r²SCAN+U predicts that Cu2AuF6 (No. 15) has an enthalpy of formation of -1.49 eV per atom.
r²SCAN predicts that AgGa11Sn (No. 12) has an enthalpy of formation of 0.17 eV per atom.
r²SCAN+rVV10 predicts that Ba3BiO (No. 221) has an enthalpy of formation of -1.75 eV per atom.
r²SCAN gives BaNiGa (No. 198) an enthalpy of formation of -0.34 eV per atom.
r²SCAN gives Ba3Gd(BO3)3 (R-3) an enthalpy of formation of -3.13 eV per atom.
r²SCAN+U+rVV10 predicts that ScVCl6 (No. 15) has an enthalpy of formation of -1.95 eV per atom.
r²SCAN+U predicts that FeAmO3 (Pnma) has an enthalpy of formation of -2.54 eV per atom.
r²SCAN predicts that UB12 (No. 225) has an enthalpy of formation of -0.28 eV per atom. Experimentally, it has a formation enthalpy of -433.2 kJ/mol (298 K).
r²SCAN+rVV10 gives Cs2CeAc2S6 (No. 12) an enthalpy of formation of -2.12 eV per atom.
r²SCAN gives YScCTe (No. 164) an enthalpy of formation of -1.03 eV per atom.
r²SCAN gives CaAl2Si2O8 (No. 2) an enthalpy of formation of -3.23 eV per atom. Measurements on CaAl2Si2O8 (anorthite, P-1) find a formation enthalpy of -4232.5 kJ/mol (298 K, ordered, chemically pure natural sample, lead borate solution calorimetry).
r²SCAN predicts that Hf2PdPt (No. 38) has an enthalpy of formation of -0.96 eV per atom.
r²SCAN+U+rVV10 predicts that TlMo2O2Cl7 (P-1) has an enthalpy of formation of -1.26 eV per atom.
r²SCAN gives V2CS (No. 194) an enthalpy of formation of -0.85 eV per atom.
r²SCAN predicts that Sr2Pd4ZnGa3 (No. 115) has an enthalpy of formation of -0.72 eV per atom.
r²SCAN predicts that Y2Pd3AuSn4 (No. 115) has an enthalpy of formation of -0.68 eV per atom.
r²SCAN+U predicts that Sr2GaMoO6 (No. 14) has an enthalpy of formation of -2.66 eV per atom.
r²SCAN predicts that La2Ag2In3 (No. 63) has an enthalpy of formation of -0.47 eV per atom.
r²SCAN gives ZrPdGe (No. 11) an enthalpy of formation of -0.95 eV per atom.
r²SCAN+rVV10 gives InPSe2S2 (No. 5) an enthalpy of formation of -0.42 eV per atom.
r²SCAN gives Bi6PuO12 (No. 148) an enthalpy of formation of -1.57 eV per atom.
r²SCAN predicts that Ag2MgTeSe4 (No. 74) has an enthalpy of formation of -0.39 eV per atom.
r²SCAN predicts that KTaV2O8 (No. 62) has an enthalpy of formation of -2.72 eV per atom.
r²SCAN gives Cu3Au2Ge (No. 65) an enthalpy of formation of 0.03 eV per atom.
r²SCAN+U gives RbNpF6 (R-3) an enthalpy of formation of -3.48 eV per atom.
r²SCAN+rVV10 predicts that Ba2NiAs2 (No. 12) has an enthalpy of formation of -1.00 eV per atom.
r²SCAN gives Pd3PtBi2 (No. 71) an enthalpy of formation of -0.19 eV per atom.
r²SCAN predicts that Sc2Pd (No. 227) has an enthalpy of formation of -0.66 eV per atom.
r²SCAN predicts that GdAgZnP2 (No. 156) has an enthalpy of formation of -0.79 eV per atom.
r²SCAN gives Zr4NbIn3 (No. 140) an enthalpy of formation of -0.32 eV per atom.
r²SCAN predicts that Cs2CuF4 (I4/mmm) has an enthalpy of formation of -2.50 eV per atom.
r²SCAN+rVV10 predicts that PmInSnBr6 (P-31c) has an enthalpy of formation of -1.35 eV per atom.